## m-HfO2, Hf interstitial, defect charge -1, electron spin 1/2, point symmetry ~C1
HSE06 results
total net spin on hafnium atoms: 0.70 electrons
total net spin on oxygen atoms: 0.30 electrons